{"formula": "Al4RhCu3", "sg": "Im-3m, cubic", "xc": "DFT-PBEsol", "remark": "doubtful: the cell and its end members may not have kept one structure", "energy relative to the composition-weighted average of RhAl and CuAl in their Pm-3m forms [meV/atom]": -50.14}
{"formula": "Al4Rh3Cu", "sg": "Im-3m, cubic", "xc": "DFT-r2SCAN", "remark": "doubtful: the cell and its end members may not have kept one structure", "energy relative to the composition-weighted average of RhAl and CuAl in their Pm-3m forms [meV/atom]": 5.406}
{"formula": "Al2RhCu", "sg": "P4/mmm, tetragonal", "xc": "DFT-HSE06", "remark": "doubtful: the cell and its end members may not have kept one structure", "energy relative to the composition-weighted average of RhAl and CuAl in their Pm-3m forms [meV/atom]": -21.11}